DFT results

r²SCAN run on rutile GeO2 (P42/mnm) with Sb/(Sb+Ge) = 6.25% (2.2×10²¹ cm⁻³), periodically doped with neutral impurities, r2SCAN cell parameters from before doping, excluding SOC (remark: not checked against measurements) finished: doped-to-undoped band velocity ratio at the Fermi surface, corrected for supercell band folding = 0.99, Bloch character of the unfolded band at the Fermi energy = 89 %, projection of the band onto Sb atoms at the Fermi surface = 13 %, band weight on replaced host atom (undoped, at FS) = 3.3 %
HSE06 on r2SCAN geometries run on a-InGaZnO (In:Ga:Zn = 1:4:1), Zn atom (bonded to 4 O and 1 H; to 4 O without the defect; 1.78 Å from the defect) at an O vacancy holding one H (charge -1; as H on metal; the missing O was bonded to 3 Ga and 1 Zn; nearest metals Ga at 1.5 Å, Ga at 1.8 Å, Zn at 2.2 Å, Ga at 2.4 Å and Zn at 3.4 Å) (remark: such values missed their lab check; a learned potential made the glass; it may ionize in a larger cell; metals trap two of the electrons, and in HSE06 such forms are almost never as stable as charge +1) finished: ⁶⁷Zn quadrupolar coupling constant C_Q = -27.1 MHz
r2SCAN + T-matrix and Boltzmann transport run on β-Ga2O3 (C2/m), point defect Fe_i, charge state +3, 5 unpaired electrons, free-carrier scattering neglected, defect concentration 1 × 10²⁰ cm⁻³ (remark: this method missed its lab check on dopants that give free carriers; the defect's scattering is probably a little low; leaves out scattering by the defect's spin or reorientation) finished: avg. phonon-defect relaxation rate 1/τ_def (f = 1.5 THz) = 21 ns⁻¹, avg. phonon-defect relaxation rate 1/τ_def (f = 2 THz) = 160 ns⁻¹, avg. phonon-defect relaxation rate 1/τ_def (f = 3 THz) = 230 ns⁻¹, avg. phonon-defect relaxation rate 1/τ_def (f = 4 THz) = 170 ns⁻¹, avg. phonon-defect relaxation rate 1/τ_def (f = 6 THz) = 180 ns⁻¹
harmonic transition-state theory on rev-vdW-DF2 run on the reaction RuH2(PF3)3* → RuH(PF3)3* + H* on Al/Ru-terminated RuAl(110) (remark: this method missed its lab check on barriers) finished: log10 kf(200 °C) in s⁻¹ = 13.0, log10 kf(300 °C) in s⁻¹ = 13.1, log10 kf(400 °C) in s⁻¹ = 13.1, log10 of the backward rate constant in site⁻¹ s⁻¹ at 300 °C and unit coverages = 10.5
PBEsol ΔSCF on r2SCAN+rVV10 geometries run on clean (010)-oriented NiSi surface (Pnma convention, b shorter than a and c), C atom (bonded to H and 2 C, and to Ni of the surface) of intact adsorbed RuCp2, areal coverage of 0.89 per square nanometer (remark: not checked against measurements; the thin slab distorts; the surface is metastable, as it has a lower form; partly dissociated, with a bond stretched by over 18%) finished: C 1s CLS (reference: C bonded to H, 2 C and Ru in RuCp2 gas, adsorbate-free surface WF added) = -1.20 eV
transition-state theory with Eckart tunneling on ωB97M-V//ωB97X-D3(BJ) run on protolysis WOCl4 + HN(CH3)2 → WO(N(CH3)2)Cl3 + HCl (gas phase) (remark: this method missed its lab check on rates) finished: log10 k_HPL at 100 °C (k in cm³/molecule/s) = -18.7, log10 k_HPL at 200 °C (k in cm³/molecule/s) = -17.9, log10 k_HPL at 300 °C (k in cm³/molecule/s) = -17.3, log10 k_HPL at 400 °C (k in cm³/molecule/s) = -16.8
LAK on r2SCAN geometries run on amorphous In-Ga oxide (In:Ga = 1:1), In atom (neighbours O at 2.05, 2.10, 2.14 and 2.35 Å; H at 1.80 Å; nearest metal Ga at 3.15 Å; 1.8 Å from the defect) at interstitial H (charge -1; as H on metal; nearest metals In at 1.8 Å, In at 2.0 Å, Ga at 3.1 Å, Ga at 3.5 Å and Ga at 3.7 Å) (remark: such values missed their lab check, which had only other elements; a learned potential made the glass; usually not the lowest form at this charge) finished: quadrupole coupling constant C_Q of ¹¹⁵In = 180 MHz, EFG tensor asymmetry = 0.43
ωB97X-D3(BJ) run on gaseous Zr(OMe)4(OMe2), name: (dimethyl ether)tetramethoxozirconium finished: Zr Hirshfeld charge = 0.77 e, least positive Hirshfeld partial charge on a methoxide ligand = -0.26 e, max. Hirshfeld charge per OMe ligand = -0.22 e, net Hirshfeld charge on the coordinated Me₂O = 0.20 e
ωB97X-D3(BJ) run on transition state of the gas-phase ligand exchange MoCp2Cl2 + AlH3 → MoHCpCl2 + AlH2Cp, elementary step 2/2, S = 1 spin surface finished: absolute frequency of the imaginary mode = 199 1/cm, Mo···Al separation in the additional bonding contact between the reactants = 2.85 angstrom, Mayer bond order (MBO) of the additional Mo–Al bond linking the reactants = 0.38, Mo···H separation in the additional bonding contact between the reactants = 2.63 angstrom, Mayer bond order (MBO) of the additional Mo–H bond linking the reactants = 0.14, Hirshfeld group charge Q of the atoms originating from the first reactant = 0.10 e
r²SCAN run on a-InZnO (In:Zn = 2:1), In atom (neighbours O at 2.12, 2.13, 2.20, 2.22, 2.25 and 2.42 Å; nearest metal In at 3.25 Å), no defects, quench #8 (remark: not checked against measurements; a learned potential made the glass) finished: In 1s binding energy shift in the initial-state approximation, relative to the In mean in the pristine film = 0.12 eV
r2SCAN molecular dynamics run on α-cristobalite SiO2(101) with 4.9 single silanols per nm², after adding 2.5 HF per nm², one impact of a neutral 50 eV Ar atom, incident along the surface normal, aim point 0.1 Å from the topmost Si, trajectory 0.65 Å from F (0.4 Å above the top) and 0.10 Å from Si (1.1 Å below the top), T = 0 K, depth measured down from the topmost host atom (negative above) (remark: one trajectory, not a mean) finished: shortest projectile–atom distance in the 26.1 fs snapshot = 1.88 angstrom, shortest projectile–atom distance in the 35.7 fs snapshot = 1.82 angstrom, shortest projectile–atom distance in the 63.4 fs snapshot = 2.90 angstrom, shortest projectile–atom distance in the 105.4 fs snapshot = 2.41 angstrom, shortest projectile–atom distance in the 153.4 fs snapshot = 2.76 angstrom, shortest projectile–atom distance in the 186.4 fs snapshot = 3.74 angstrom
r2SCAN+rVV10//rev-vdW-DF2 run on reaction Al(CH3CH(CH2)CH3)(MeCp)* → Al(CH3CH(CH2)CH3)* + (MeCp)* on Al-terminated D023-ZrAl3(110) (remark: the same calculation in rev-vdW-DF2 missed its lab check; no saddle, as the path falls straight to the products; the top lies below the separated reactants or products) finished: activation energy along the proposed path, from the adsorbed reactant = -0.10 eV